{"formula": "m-HfO2", "case": "Sn(Hf)–W(Hf) pair, charge -1, spin 1/2, about C1 symmetry, nucleus: O with 2 Hf at 2.01 to 2.10 Å and 1 Sn at 2.06 Å, 4.61 Å from the atom with the most spin", "xc": "DD-PBE0 on HSE06 geometries", "remark": "this charge is never the stable one; may be spin-contaminated", "¹⁷O isotropic hyperfine coupling constant [MHz]": 52.2, "axial component of the ¹⁷O hyperfine tensor, (A∥ − A_iso)/2 [MHz]": 8.28, "C_Q(¹⁷O) [MHz]": -1.96, "atomic spin population (Voronoi partitioning) [electrons]": -0.051}
{"formula": "OH-functionalized amorphous SiO2 (4.1 groups/nm²)", "case": "reaction O-H* + O-Al(acac)2* → (O)2Al(acac)* + Hacac (later ligand exchange; following O-H* + Al(acac)3 → O-Al(acac)2* + Hacac; the grafted Al is bonded to one O of the surface), 1.45 nm² supercell", "xc": "r2SCAN+rVV10", "remark": "may be largely strain; one patch of a glass that a learned potential made", "newly formed Al–O bond distance in the final state [angstrom]": 1.74}